Ca₂Pd₆Sb (C2/m), Li-for-Pd substitution (10-fold site), 1 in 24
functional: DFT-r2SCAN
density of states within about 0.4 eV of the Fermi energy: 0.448 states/eV per atom

ZrPtSe₂Te₂ (P3m1), neutral Se-site vacancy (site 3 of 4), 36-atom cell, from the pure elements
functional: r²SCAN+rVV10
formation energy E_f: 3.54 eV

BaSr₄InAl₅ (P6̄m2), Sn-for-Al substitution (3-fold site), 1 in 20
functional: DFT-r2SCAN
ΔE_sub: -0.86 eV

La2Rh3Al (R-3m), neutral La vacancy, 24-atom cell, from the pure elements
functional: MACE-MPA-0 (machine-learned potential)
remark: doubtful
formation energy E_f: 1.65 eV

Pd₂Cu₂InSn (I4mm)
functional: SevenNet-0 (machine-learned potential)
cell volume per atom: 17.1 A^3/atom

KInSbH (R3m), (112̄0) face, 11.3 Å film
functional: HISS
remark: doubtful: it includes the strain energy of another functional's geometry
surface energy per unit area: 0.42 J/m²

YZnGa5 (P4/mmm), In substituting for Ga (11-fold site), 1 in 20
functional: DFT-PBEsol
ΔE_sub: 0.23 eV

Ba₃Bi₄O₁₂ (Im3̄)
functional: rev-vdW-DF2
density of states within about 0.4 eV of the Fermi energy: 0.090 states/eV per atom